DD-PBE0 on HSE06 geometries run on c-indium sesquioxide, defect pair of a Si dopant on an In site and a Mg dopant on an In site (Si_In–Mg_In), net charge +1, electron spin 1/2, host In sites with 6 bonds to O averaging 2.18 Å and 6 averaging 2.19 Å, symmetry close to C1 (remark: a lower, rearranged state exists) finished: net spin on all the In atoms = -0.02 electrons, net spin on all the Mg atoms = 0.00 electrons, net spin on all the O atoms = 1.03 electrons, net spin on all the Si atoms = -0.01 electrons